Computed values

When an a-Al2Sr2O5/GaN gate stack is calculated with r²SCAN (remark: a learned potential made the glass), the insulator density is 3.651 g/cm³ and the insulator's optical permittivity is 2.819.